Simulation summary

[r²SCAN] Ca2Se3Sn in Imm2, orthorhombic: hydrogenic donor binding energy = 2.58 meV, donor Bohr radius = 52.7 angstrom, hydrogenic acceptor level depth EA − EV = 5.67 meV, orbit radius of an acceptor-bound hole in the hydrogenic model = 21.5 angstrom, ε_static (point-charge screening) = 54.9
[r²SCAN] KLaO2 in R-3m, rhombohedral: hydrogenic donor binding energy = 81.82 meV, donor Bohr radius = 5.5 angstrom, ε_static (point-charge screening) = 16.9
[r²SCAN] α-bismuth triborate: hydrogenic donor binding energy = 267.45 meV, donor Bohr radius = 3.6 angstrom, ε_static (point-charge screening) = 8.1
[r²SCAN+rVV10] Cd3Cl3P in P-3m1, trigonal: hydrogenic donor binding energy = 42.37 meV, donor Bohr radius = 16.1 angstrom, ε_static (point-charge screening) = 10.9
[r²SCAN] rock-salt ZnO in Fm-3m: hydrogenic donor binding energy = 5.70 meV, donor Bohr radius = 51.3 angstrom, ε_static (point-charge screening) = 24.9
[r²SCAN+rVV10] Ag5Ga5S4Te6 in P2, monoclinic: hydrogenic donor binding energy = 12.30 meV, donor Bohr radius = 51.3 angstrom, ε_static (point-charge screening) = 11.4
[r²SCAN] Ca3Se4Sn in I4132, cubic: hydrogenic donor binding energy = 13.22 meV, donor Bohr radius = 21.1 angstrom, ε_static (point-charge screening) = 25.7
[r²SCAN] O6Sn2Zr in P42/mnm, tetragonal: hydrogenic donor binding energy = 25.24 meV, donor Bohr radius = 18.0 angstrom, ε_static (point-charge screening) = 15.7
[r²SCAN] Ba3In2O5Se in P4/mmm, tetragonal: hydrogenic donor binding energy = 4.22 meV, donor Bohr radius = 55.3 angstrom, ε_static (point-charge screening) = 31.1
[r²SCAN] CsGeKO3 in C2/m, monoclinic: hydrogenic donor binding energy = 138.74 meV, donor Bohr radius = 6.7 angstrom, ε_static (point-charge screening) = 8.8
[r²SCAN] Ca4CdO5 in C2/m, monoclinic: hydrogenic donor binding energy = 40.01 meV, donor Bohr radius = 12.1 angstrom, ε_static (point-charge screening) = 14.6
[r²SCAN] NaLuO2 in C2/c: hydrogenic donor binding energy = 39.20 meV, donor Bohr radius = 13.1 angstrom, ε_static (point-charge screening) = 13.9